Simulation summary

According to HSE06 ΔSCF on r²SCAN+rVV10 geometries, a surface Hf atom (bonded to 6 O, and to Cl of the adsorbate; 1.1 Å below the adsorbate-free surface's top heavy atom) beside reacted HCl (split into Cl (on Hf) and H (on O)) on monoclinic HfO2(001) hydroxylated to 7.6 bridged OH groups/nm² (adsorbate coverage of 0.95 per nm²) (remark: its lab check passed, but had no case like this; other products may be lower; less sure for a transition metal in a compound) has a binding energy offset of the hafnium 4f7/2 photoemission peak from the substrate's own peak of 0.45 eV.